Computed values

Within rigid-ion Morse (force field), ordered Mg0.8Zn0.2O [#166] (-1% uniaxial strain parallel to [0001]) is found to have an energy relative to the unstrained structure of 0.774 meV atom⁻¹ and a σ_uniaxial (tensile > 0) of -2.644 GPa. Sn3MgO4 [Amm2] (+0.8% biaxial strain in the (001) plane) was studied in PET-MAD-S 1.6+D3(BJ) (machine-learned potential), where its energy relative to the unstrained structure equals 1.274 meV atom⁻¹ and its mean in-plane normal stress in the tension-positive convention equals 1.444 GPa. Within SevenNet-0 (machine-learned potential), GdS [Fm-3m] (-3% biaxial strain in the (11-20) plane) is found to have an energy relative to the unstrained structure of 17.20 meV atom⁻¹ and a mean in-plane normal stress in the tension-positive convention of -4.383 GPa. Within PBEsol, InAlO3 [#155] (ε_biax = +0.5% in the (0001) plane) is found to have an energy relative to the unstrained structure of 0.673 meV atom⁻¹ and a mean in-plane normal stress in the tension-positive convention of 2.155 GPa. Within CHGNet 0.3.0 (machine-learned potential), BiRuFe2O6 [R3] (+5.4% shear strain between [0001] and [1-100]) is found to have an energy relative to the unstrained structure of 3.116 meV atom⁻¹ and a shear stress of 1.494 GPa. Within PBEsol, TaNbO5 [#31] (ε_biax = -0.75% in the (010) plane) is found to have an energy relative to the unstrained structure of 2.465 meV atom⁻¹ and a mean in-plane normal stress in the tension-positive convention of -3.477 GPa. antifluorite sodium selenide [#225] (-1% uniaxial strain parallel to [001]) was studied in MS2, where its energy relative to the unstrained structure equals 0.373 meV atom⁻¹ and its σ_uniaxial (tensile > 0) equals -0.408 GPa. A sheet of SnPtSe2S2 (+3% biaxial strain in its plane) was studied in PBE, where its energy relative to the unstrained structure equals 19.92 meV atom⁻¹ and its average in-plane stress (tensile positive) equals 2.502 N/m. Cs2ZrBr3I3 [#160] (ε_biax = +2% in the (0001) plane) was studied in MACE-MPA-0 (machine-learned potential), where its energy relative to the unstrained structure equals 1.431 meV atom⁻¹ and its mean in-plane normal stress in the tension-positive convention equals 0.234 GPa. Within PET-OMAD-S (machine-learned potential), alpha-cesium tin bromide (+1% equibiaxial strain in (110), other strain components zero) is found to have an energy relative to the unstrained structure of 1.125 meV atom⁻¹ and a mean in-plane normal stress in the tension-positive convention of 0.466 GPa. Mg4SnSiO8 [#156] (+0.5% uniaxial strain parallel to [0001]) was studied in rigid-ion Morse (force field), where its energy relative to the unstrained structure equals 0.205 meV atom⁻¹ and its σ_uniaxial (tensile > 0) equals 1.118 GPa. Al2Cu [P-3m1] (-1% biaxial strain in the (0001) plane) was studied in EAM (force field), where its energy relative to the unstrained structure equals 2.451 meV atom⁻¹ and its mean in-plane normal stress in the tension-positive convention equals -2.938 GPa. Within EAM (force field), NiFe [P-6m2] (+4.5% shear strain between [1-100] and [0001]) is found to have an energy relative to the unstrained structure of 2.460 meV atom⁻¹ and a shear stress of 1.439 GPa. ZnCdAl [#99] (-1% uniaxial strain parallel to [110]) was studied in PET-OMat-S (machine-learned potential), where its energy relative to the unstrained structure equals 0.286 meV atom⁻¹ and its σ_uniaxial (tensile > 0) equals -0.529 GPa. Within PET-MAD-S 1.6 (machine-learned potential), ordered Sn0.5Ge0.5N [#46] (sheared by +1.2% between the [001] and [100] axes) is found to have an energy relative to the unstrained structure of 0.309 meV atom⁻¹ and a shear stress of 0.616 GPa. Within PET-MAD-S 1.6+D3(BJ) (machine-learned potential), Ti4AlN3 [#194] (-3% uniaxial strain parallel to [0001]) is found to have an energy relative to the unstrained structure of 10.04 meV atom⁻¹ and a σ_uniaxial (tensile > 0) of -9.629 GPa.